| Crystal | System | Method | Remark | Energy of the transition state less that on the clean surface, both relative to the gas [eV] |
|---|---|---|---|---|
| CH₃OH(ads) → CH₂OH(ads) + H(ads) on MeCp-covered Rh(111) (1.9 MeCp/nm²) | surface cell area 1.57 nm² | rev-vdW-DF2 | this method missed its lab check on clean surfaces' barriers; it binds differently on the clean surface; the clean surface's cell may differ in width | 0.07 |
| reaction Cu(hfac)(vtms)* → Cu(hfac)* + vtms* on Al-terminated θ-CuAl2(001) precovered with 1.6 hfac per nm² | 1.83 nm² cell, hfac: hexafluoroacetylacetonate, vtms: vinyltrimethylsilane, SiC5H12 | RPBE//rev-vdW-DF2 | the surface itself rearranges; the layer rearranges into a higher form than its reference, and a lower one may exist; it binds differently on the clean surface; the clean surface's value is doubtful; further bonds break past the saddle | 1.43 |
| surface step Si₂H₆* + I* → SiH₃SiH₂* + HI* on the Si-terminated Mo₃Si(110) surface carrying 5.9 preadsorbed I per nm² | surface cell area 1.35 nm² | rev-vdW-DF2 | this method missed its lab check on clean surfaces' barriers; the barrier may be too high, as the path starts above the reactants' lowest state; the layer rearranges into a higher form than its reference, and a lower one may exist; it binds differently on the clean surface | 2.55 |
| HCOOH(ads) → HCOO(ads) + H(ads) on chd-precovered (1.3 nm⁻²) Ru(0001) | 1.59 nm² cell, chd: 1,3-cyclohexadiene | optB88-vdW//rev-vdW-DF2 | the same calculation in rev-vdW-DF2 missed its lab check on clean surfaces' barriers; the search may have missed a lower arrangement of the layer; the clean surface's cell may differ in width | -0.11 |
| the reaction SiH4* → SiH3* + H* on Co/Si-terminated CoSi(100) precovered with 1.9 (EtCp) per nm² | 1.56 nm² cell | RPBE//rev-vdW-DF2 | the saddle has no imaginary mode on a rigid slab; the saddle is mainly another motion than the bond's breaking; the clean surface's value is doubtful; the clean surface's cell may differ in width | -0.02 |
| reaction ScCp2Cl* → Sc(cyclo[CCHCHCHCH])CpCl* + H* on Al/Sc-terminated Al3Sc(111) precovered with 10.3 Sc per nm² | surface cell area 2.03 nm² | optB88-vdW//rev-vdW-DF2 | the same calculation in rev-vdW-DF2 missed its lab check on clean surfaces' barriers; the surface itself rearranges; it binds differently on the clean surface | -2.40 |
| the reaction Ti(N(CH3)2)3(Cp)* → Ti(N(CH3)2)2(Cp)* + N(CH3)2* on Si-terminated C54-TiSi2(111) precovered with 3.3 N(CH3)2 per nm² | 1.82 nm² cell | r2SCAN+rVV10//rev-vdW-DF2 | the same calculation in rev-vdW-DF2 missed its lab check on clean surfaces' barriers; it binds differently on the clean surface | 1.68 |
| dissociation step Ni(PF₃)₄(ad) → Ni(PF₃)₃(ad) + PF₃(ad) on Ni/Si-terminated NiSi(111) precovered with 2.6 × 10¹⁴ Si atoms/cm² | surface cell area 1.54 nm² | optB88-vdW//rev-vdW-DF2 | the same calculation in rev-vdW-DF2 missed its lab check on clean surfaces' barriers; the clean surface was searched harder than the layer; it binds differently on the clean surface | -0.01 |
| CH₃CH₂OH* → CH₃CH₂O* + H* on ethylbenzene-precovered Mo(110) (1.7 molecules/nm²) | 1.75 nm² cell, PhEt: ethylbenzene | optB88-vdW//rev-vdW-DF2 | the same calculation in rev-vdW-DF2 missed its lab check on clean surfaces' barriers; the search may have missed a lower arrangement of the layer; the clean surface's cell may differ in width | 0.07 |
| reaction Ir(cod)(Cp)* + O* → Ir(cyclo[CCHCHCHCH])(cod)* + OH* on Ir(111) precovered with 7.4 O per nm² | 1.61 nm² cell, cod: 1,5-cyclooctadiene | rev-vdW-DF2 | this method missed its lab check on clean surfaces' barriers; a lower path, on which other bonds change too, may exist; the clean surface's cell may differ in width; the clean surface's value is doubtful | 0.43 |
| reaction Si2Cl6* → 2 SiCl3* on Si-terminated tetragonal MoSi2(112) precovered with 2.4 (CH3)3CN per nm² | surface cell area 1.65 nm² | rev-vdW-DF2 | this method missed its lab check on clean surfaces' barriers; the clean surface's value is doubtful; only an estimate, as no saddle converged; the clean surface's cell may differ in width; it binds differently on the clean surface | 1.05 |
| AlCl₃* → AlCl₂* + Cl* on F-precovered, Al-terminated RuAl(100) (13.0 F/nm²) | surface cell area 1.07 nm² | r2SCAN+rVV10//rev-vdW-DF2 | the same calculation in rev-vdW-DF2 missed its lab check on clean surfaces' barriers; the barrier may be too high, as the path starts above the reactants' lowest state; the saddle has no imaginary mode on a rigid slab; the surface itself rearranges; the layer rearranges into a higher form than its reference, and a lower one may exist; it binds differently on the clean surface; the clean surface's value is doubtful | 0.43 |
| SiHCl₃* → SiHCl₂* + Cl* on Ta-precovered, Si-terminated TaSi₂(101̄2) (17.7 Ta/nm²) | surface cell area 1.53 nm² | rev-vdW-DF2 | this method missed its lab check on clean surfaces' barriers; the layer has a lower arrangement that the search missed; the saddle is mainly another motion than the bond's breaking; the clean surface's value is doubtful; further bonds break past the saddle; it binds differently on the clean surface | -0.95 |
| reaction NiCp(NO)* → Ni(NO)* + (Cp)* on Si-terminated NiSi2(111) precovered with 5.2 I per nm² | surface cell area 1.15 nm² | r2SCAN+rVV10//rev-vdW-DF2 | the same calculation in rev-vdW-DF2 missed its lab check on clean surfaces' barriers; it binds differently on the clean surface | 1.29 |
| reaction TiCpCl3* → Ti(cyclo[CCHCHCHCH])Cl3* + H* on Al-terminated γ-TiAl(110) precovered with 3.7 CH3CH(CH2)CH3 per nm² | surface cell area 1.37 nm² | optB88-vdW//rev-vdW-DF2 | the same calculation in rev-vdW-DF2 missed its lab check on clean surfaces' barriers; the surface itself rearranges; the layer rearranges into a higher form than its reference, and a lower one may exist; may include a further rebuilding of the surface; it binds differently on the clean surface | 1.00 |
| reaction SiH3N(CH3)2* → SiH2N(CH3)2* + H* on Si-terminated IrSi(011) (axes b < a < c) precovered with 2.5 CH2CHCH2 per nm² | surface cell area 1.57 nm² | RPBE//rev-vdW-DF2 | the layer rearranges into a higher form than its reference, and a lower one may exist; the clean surface's value is doubtful | 1.75 |